MnCoSe2 in P-4m2, sheet, 3 layers by r²SCAN+rVV10 => magnetic moment 1.46 μB per atom
half-Heusler GdPdBi by r²SCAN => magnetic moment 2.33 μB per atom
Eu$_2$PBr in R-3m by GGA-PBEsol => magnetic moment 3.47 μB per atom
manganese cobalt nickel selenide (MnCoNiSe$_3$) in P2$_1$/m, two-dimensional (2D) nanosheet, thickness 1 layer by r²SCAN+rVV10 (remark: doubtful) => magnetic moment 0.73 μB per atom
platinum nickel fluoride (PtNiF$_2$) in R-3m, (11-20) surface plane, film thickness 4.2 Å by HSE => magnetic moment 0.57 μB per atom
Zr$_3$Fe$_2$Ir intermetallic in P4/mmm, (110) surface plane, film thickness 4.5 Å by HISS (remark: doubtful) => magnetic moment 0.39 μB per atom
CoNi$_2$ intermetallic in Immm by PBEsol+SOC => magnetic moment 0.97 μB per atom
Co2VGe2 in I4/mmm by r²SCAN+rVV10 => magnetic moment 0.60 μB per atom
wolframite NiWO$_4$, (010) surface plane, film thickness 5.6 Å by r²SCAN (remark: not the ground state) => magnetic moment 0.33 μB per atom
Pt$_5$Ni intermetallic in Cmmm, (010) surface plane, film thickness 11.6 Å by GGA-PBEsol => magnetic moment 0.24 μB per atom
vanadium molybdenum tantalum oxide (VMoTaO$_6$) in P-42$_1$m, (100) surface plane, film thickness 4.8 Å by r²SCAN => magnetic moment 0.22 μB per atom
NiC4N2H8O4 in C2/m, sheet, 1 layer by HSEsol => magnetic moment 0.11 μB per atom
tetragonal rutile VO$_2$, (110) surface plane, film thickness 12.8 Å by HSE12s => magnetic moment 0.33 μB per atom
Sc$_3$RuCo$_2$Sn$_3$ intermetallic in P-62m by HSE => magnetic moment 0.19 μB per atom
Ti$_4$Ir$_2$Co intermetallic in R-3m by vdW-DF2 => magnetic moment 0.09 μB per atom
manganese mercury selenide (MnHgSe$_2$) in R-3m, (11-20) surface plane, film thickness 5.0 Å by HSE => magnetic moment 0.75 μB per atom
Fe3Sn, (10-10) film, about 9 Å thick, with Ge for the outermost Sn by r²SCAN => magnetic moment 1.92 μB per atom
MnCoPd$_2$Ni$_8$ intermetallic in I4mm by GGA-PBEsol => magnetic moment 0.88 μB per atom
Co$_2$AgCu intermetallic in I4/mmm, (100) surface plane, film thickness 5.3 Å by HSE (remark: doubtful: the cells may be in different spin or electronic states, so their differences needn't come from the stated change) => magnetic moment 0.99 μB per atom
MnPt$_4$Fe$_5$ intermetallic in P4/m by GGA-PBEsol => magnetic moment 1.90 μB per atom
iron rhodium silicide (FeRh$_4$Si$_2$) in R-3m, (10-11) surface plane, film thickness 3.5 Å by HSE => magnetic moment 0.74 μB per atom
nickel bismuth oxide (NiBi$_2$O$_6$) in P4$_2$/mnm, (001) surface plane, film thickness 14.7 Å by HSE => magnetic moment 0.07 μB per atom
face-centered cubic Ni by WC => magnetic moment 0.62 μB per atom; vs measured: saturation moment per atom = 0.62 μB (fcc)
BaAgVTe3 in P21/m, (100) surface, 7.8 Å film by WC => magnetic moment 0.34 μB per atom
half-Heusler TbPtSb by v2-sregTM => magnetic moment 2.00 μB per atom
barium manganese iridium arsenide (BaMnIrAs$_2$) in I-4m2 by HSE (remark: not the ground state) => magnetic moment 0.67 μB per atom
B2 SmRh by PBEsol+SOC => magnetic moment 2.69 μB per atom
Ti$_6$CoCu$_5$ intermetallic in C2/m by GGA-PBEsol => magnetic moment 0.14 μB per atom
FeCo5 in P4/mmm, (101) surface, 14.3 Å film by HSE => magnetic moment 2.09 μB per atom
FeCu$_2$Pt$_2$Pd$_4$ intermetallic in Imm2 by r²SCAN => magnetic moment 0.52 μB per atom
TiAu2Ga in P4/mmm by GGA-PBEsol => magnetic moment 0.18 μB per atom
TiAg$_2$Al intermetallic, (110) slab, approximately 8 Å thick by vdW-DF-C09 => magnetic moment 0.30 μB per atom